| Crystal | Symmetry | System | Theory | Remark | Result |
|---|---|---|---|---|---|
| V_O near the Al2O3/Al0.25Ga0.75N(0001) interface | - | 0.8 Å into the amorphous Al2O3 from interface 1, the Ga face, (0001), of Al0.25Ga0.75N against Al2O3, total charge 0, reaction: the O vacancy + H2 → 2 H on its cations | HSE06 + transition-state theory with a kT/h prefactor | one path at one site in one model; an end point may not be fully relaxed; more than one step, with one saddle converged; the path dips below its end; the products have a lower arrangement; not checked against measurements | log10 k_−1 (k_−1 in s⁻¹, reverse step, ZPE-corrected) at 125 °C 2.2; log10 k_−1 (k_−1 in s⁻¹, reverse step, ZPE-corrected) at 400 °C 6.8 |
| Zn(C2H5)_ads + H_ads → Zn_ads + C2H6_ads on the (0001) surface of ruthenium | - | - | RPBE//rev-vdW-DF2 | - | reaction barrier referenced to the separately adsorbed reactants 1.58 eV |
| 3-layer stack of H-MoTe2 in AbA BcB CaC stacking | - | sites lettered from the bottom, anions in capitals, in an applied vertical field D/ε0, positive upward, atoms held fixed | r2SCAN+rVV10 | not checked against measurements | theoretical band gap under an applied electric field of -2 V/nm 0.950 eV; theoretical band gap under an applied electric field of -1 V/nm 1.087 eV; theoretical band gap under an applied electric field of -0.4 V/nm 1.089 eV; theoretical band gap under an applied electric field of 0 V/nm 1.074 eV; theoretical band gap under an applied electric field of 0.4 V/nm 1.013 eV; theoretical band gap under an applied electric field of 1 V/nm 0.911 eV |
| CHCHC adsorbed on the Ni(111) surface | - | - | optB88-vdW//rev-vdW-DF2 | the same calculation in rev-vdW-DF2 missed its lab check | formation energy referenced to gas-phase CH4 and H2 3.68 eV |
| gaseous VO(OiPr)⁺ | - | doublet, cation of: isopropoxooxovanadium | ωB97X-D3(BJ) | - | net Hirshfeld charge on the V atom 1.07 e; Hirshfeld net atomic charge of the lone O substituent at the central V -0.21 e; total Hirshfeld charge of the OCH(CH₃)₂ fragment 0.14 e; Hirshfeld spin density on V 1.06; Hirshfeld spin population of the monatomic O ligand on the central V -0.07; integrated Hirshfeld spin density on the isopropoxy group 0.01 |
| diamond cubic silicon | - | calcium interstitial defect (Ca_i), in the lowest form on its migration path | HSE06 | the same calculation in r2SCAN missed its lab check | Ω_rel for q = +2 with E_F at the valence-band maximum 24.0 Å³; relaxation volume ΔV_rel of the +2 charge state, Fermi energy at the conduction band edge 18.3 Å³ |
| clean Pt(111) surface | - | inhibitor layer of acetic acid (bound by AcOH → C2H3O2* + ½ H2), 1.67 nm² cell | optB88-vdW//r2SCAN+rVV10 | r2SCAN+rVV10 missed its lab check on layers' densities and losses | ΔE_rxn per added molecule, 0 → 0.6 nm⁻² -0.34 eV; ΔE_rxn per added molecule, 0.6 → 1.2 nm⁻² -0.40 eV; ΔE_rxn per added molecule, 1.2 → 2.4 nm⁻² -0.43 eV; ΔE_rxn per added molecule, 2.4 → 3 nm⁻² -0.39 eV; ΔE_rxn per added molecule, 3 → 4.2 nm⁻² -0.37 eV; ΔE_rxn per added molecule, 4.2 → 4.8 nm⁻² -0.39 eV |
| amorphous SiO2 with 4.1 OH/nm² | - | reaction O-H* + Mo(MeCp)(CO)2(NO) → O-Mo(CO)2(NO)* + MeCpH (Mo(MeCp)(CO)2(NO) = dicarbonyl(methylcyclopentadienyl)(nitrosyl)molybdenum), 1.45 nm² cell, gas at 10 Pa | transition-state theory on r2SCAN+rVV10 | this method missed its lab check on sticking probabilities; one patch of a glass that a learned potential made; the slab has a lower form | log10 of the site-normalized net reaction rate in s⁻¹ at 150 °C, with competing channels neglected -9.2; log10 of the site-normalized net reaction rate in s⁻¹ at 250 °C, with competing channels neglected -7.7; log10 of the site-normalized net reaction rate in s⁻¹ at 350 °C, with competing channels neglected -6.6; log10 of the site-normalized net reaction rate in s⁻¹ at 450 °C, with competing channels neglected -5.8 |
| amorphous Al2O3 with 7.2 F per nm² | - | inhibitor layer of (dimethylamino)trimethylsilane (bound by SiMe3(NMe2) → SiMe3(NMe2)*), 1.11 nm² cell | r2SCAN+rVV10 | this method missed its lab check on layers' densities and losses; one more molecule would fit; one patch of a glass that a learned potential made; the slab has a lower form | ΔE_rxn per added molecule, 0 → 0.9 nm⁻² -1.90 eV; ΔE_rxn per added molecule, 0.9 → 1.8 nm⁻² -0.71 eV |
| bare (-111) surface of monoclinic ZrO2 | - | Cl atom (bonded to 2 Zr of the surface) of reacted SiHCl3 (split into Cl2HSi (on O and Zr) and Cl (on Zr)), coverage 0.75 per nm² | HSE06 ΔSCF on r2SCAN+rVV10 geometries | its lab check passed, but had no case like this; other products may be lower | BE(Cl 2p3/2) relative to E_vac of the surface prior to adsorption (single-line experimental calibration) 203.35 eV |
| a shorted capacitor of tetragonal (P4mm) BaTiO3 (001) between Cr(001) electrodes | - | 17 cation planes thick, ending in TiO2, bcc Cr strained to fit the film, abrupt single-domain model | r2SCAN+rVV10 | not checked against measurements; sensitive to spin; carriers spilled into the film in r2SCAN+rVV10, so barriers and fields reflect a pinned band edge, not the interface | E_⊥ in the film (normal to the film plane, negative if opposing P) -2.0 MV/cm |
| clean Mo(110) surface | - | Hf atom (in C10H9ClHf; bonded to 10 C and Cl, and to 3 Mo of the surface) of reacted HfCp2Cl2 (split into C10H9ClHf (on Mo), H (on Mo) and Cl (on Mo)), coverage 0.89 per nm² | r2SCAN ΔSCF on r2SCAN+rVV10 geometries | its lab check passed, but had no case like this; its calibration, in a metal, may not carry over; other products may be lower; less sure for a transition metal in a compound | Fermi-referenced Hf 4f7/2 XPS binding energy calibrated to a single measured peak 15.49 eV |
| one Cd atom on free-standing pristine monolayer 1H-MoTe2 | - | - | RPBE on r2SCAN+rVV10 geometries | the same calculation in r2SCAN+rVV10 missed its lab check | E_bind at the most favourable binding site, free-atom reference, positive when bound -0.14 eV; ΔE_TS for atom permeation, referenced to the gas-phase atom 3.15 eV |
| polar orthorhombic HfO2 (space group 29) with a cation-site C fraction of 3.12% | - | stress-free, one quasi-random Hf31CO64 cell, single domain, axis 1 the long one and 3 along the polarization as counted from fluorite | LDA | not checked against measurements | elastic stiffness C44 88 GPa; elastic stiffness C55 93 GPa; elastic stiffness C66 130 GPa |
| bixbyite indium oxide | Ia-3 | rhodium incorporated on the indium sublattice (RhIn), in its lowest form at each charge | DD-r2SCAN | not checked against measurements | Ω_rel for q = +1 with E_F at the valence-band maximum -6.4 Å³; relaxation volume ΔV_rel of the +1 charge state, Fermi energy at the conduction band edge -0.7 Å³ |
| wurtzite AlN with In on 25% of the cation sites, with the dopants filling whole columns along c | - | stress-free, Al36In12N48 cell, uniform polarization reversal through the layered hexagonal structure | LDA | the same calculation in r2SCAN+rVV10 missed its lab check; real films switch at far lower fields | intrinsic E_c from the steepest slope of the path (forward) 37.2 MV/cm; ideal coercive field from the steepest point of the switching energy profile, backward 37.1 MV/cm |
| the gas-phase ligand exchange Ir(EtCp)(chd) + AlCl3 → Ir(chd)Cl + Al(EtCp)Cl2 | - | chd: 1,3-cyclohexadiene | PBE0-D3(BJ)//ωB97X-D3(BJ) | not checked against measurements | 298 K reaction enthalpy 144.6 kJ/mol |
| gas-phase dissociative electron attachment e⁻ + Ir(allyl)(CO)2 → Ir(CO)2⁻ + allyl | - | - | r2SCAN-D4//ωB97X-D3(BJ) | not checked against measurements | thermochemical threshold E_th(0 K) 1.15 eV |
| interstitial H in amorphous In-Ga-Zn oxide (In:Ga:Zn = 1:1:2) | - | 162-atom sample no. 3 | DD-PBE0 + transition-state theory with r2SCAN prefactors | a learned potential made the glass; the activation energy is too high, to judge by measurements | log D (base 10, D in cm²/s) for the +1 charge state at 100 °C -15.7; log D (base 10, D in cm²/s) for the +1 charge state at 200 °C -12.7; log D (base 10, D in cm²/s) for the +1 charge state at 300 °C -10.7; log D (base 10, D in cm²/s) for the +1 charge state at 400 °C -9.3 |
| freestanding (001)-oriented film of TiO2 in the α-PbO2 structure (Pbcn, 2 cation layers thick) | - | indexed on a 4.5 × 5.5 × 4.9 Å cell, bare | r2SCAN+rVV10 | not checked against measurements; the film left that phase as it relaxed, and what it became depends on the search | ⟨d_bond⟩ in cation layer 1 from the surface (both faces averaged) 1.861 Å |
| barium titanate | P4mm | tetragonal perovskite structure, in tension along [100], other stresses relaxed | r²SCAN | in r2SCAN the structure is unstable, or nearly so, even before it's strained | volume strain ε_V in tension at ε = 15% 7.1 %; volume strain ε_V in tension at ε = 17.5% 8.6 %; volume strain ε_V in tension at ε = 20% 10.2 %; volume strain ε_V in tension at ε = 22.5% 11.9 %; volume strain ε_V in tension at ε = 25% 13.6 %; volume strain ε_V in tension at ε = 27.5% 15.3 % |
| Ru2Al3 | I4/mmm | Cl trapped at a vacancy of Ru, Cl next to 4 Ru and 5 Al, one Al atom moved from its own site to a site of Ru, including the vacancy's formation, Cl taken from Cl2 gas, removed Ru referred to the pure element | r²SCAN | not checked against measurements | solution energy E_sol excluding zero-point energy 3.87 eV; ZPE-corrected solution energy 3.91 eV |
| CaSn3 | Pm-3m | r2SCAN structure | r2SCAN + Boltzmann transport with a constant mean free path | this method missed its lab check; the lattice has imaginary phonons at 295 K in one or more functionals; the bands' parts of the mean Hall coefficient nearly cancel, so unequal scattering could change even its sign | normal Hall coefficient at 295 K (low field, negative for n-type conduction) 3.52 ×10⁻¹⁰ m³/C |
| surface reaction cyclo[CCH2CH2CCHCH2CH2CH](ads) → cyclo[CCCH2CH2CCHCH2CH2](ads) + H(ads) on Ir(211) | - | - | RPBE//rev-vdW-DF2 | not checked against measurements | reaction energy at infinite separation of the adsorbed species -0.87 eV |
| SiCl4* → SiCl3* + Cl* on Si-terminated C54-TiSi2(111) (8.8 preadsorbed Si/nm²) | - | 1.36 nm² cell | RPBE//rev-vdW-DF2 | DFT didn't follow the whole path; the reactant is unbound in this method, so this means little | activation energy (E_a) relative to the adsorbed reactant state 1.01 eV |
| decomposition of surface-bound CCCCC to surface-bound CCC and C2 on silicon-terminated NiSi2(111) | - | - | r2SCAN+rVV10//rev-vdW-DF2 | not checked against measurements | reaction energy at infinite separation of the adsorbed species 0.51 eV |
| bare (100) facet of MgO | - | reaction Mg* + ZrCl4(g) → [1 Zr in Mg's place, with 2 Cl adsorbed]* + MgCl2(g) at a top Mg atom (originally bonded to 5 O), 1.41 nm² cell | ωB97M-V//r2SCAN+rVV10 | not checked against measurements | reaction energy of the conversion -1.36 eV |
| reaction ZrHCl(g) → ZrCl(g) + H(g) | - | - | ωB97M-V//ωB97X-D3(BJ) | not checked against measurements; a ground state's spin is unsure | BDE at 0 K 3.13 eV |
| COOH* on Si-terminated PtSi(011) (setting with b < a < c) | - | - | rev-vdW-DF2 | this method missed its lab check | ΔE_f (vs. H2O(g), CH4(g), H2(g)) 1.40 eV |
| Lu5Si3 | P63/mcm | r2SCAN structure | r2SCAN + Boltzmann transport with a constant mean free path | this method missed its lab check | ordinary Hall coefficient for B ∥ a and ω_cτ ≪ 1 at 295 K (R_H < 0 for electrons) -5.27 ×10⁻¹⁰ m³/C; low-field ordinary Hall coefficient R_H at 295 K for B ∥ c -26.8 ×10⁻¹⁰ m³/C; direction-averaged initial slope dρ_H/dB of the ordinary Hall resistivity at 295 K (negative if electron-like) -12.5 ×10⁻¹⁰ m³/C |
| gas-phase dissociative ionization e⁻ + GeHMe2Cl → GeHMe2 + Cl⁺ + 2 e⁻ | - | - | ωB97M-V//ωB97X-D3(BJ) | not checked against measurements | thermochemical threshold E_th(0 K) 17.37 eV |
| 4H-silicon carbide | - | complex formed by boron incorporated on the silicon sublattice and the carbon self-interstitial (B_Si–C_i), 4H polytype, charge +1, on the Si site with 4 C at 1.88 to 1.89 Å, atom: Si with 4 C at 1.88 to 2.03 Å, 3.1 Å from the defect | r2SCAN ΔSCF | such values missed their lab check; the frozen core may make Si's shifts 10 to 20% too large | ΔE_B(Si 2p) relative to the same site in the perfect lattice 0.62 eV; ΔE_B(Si 2p) relative to the perfect-crystal Si site average 0.64 eV; Si 2p BE shift due to initial-state effects, relative to the same lattice site in the pristine bulk 0.70 eV; final-state term of the Si 2p CLS (referenced to the equivalent site in the defect-free bulk) -0.08 eV |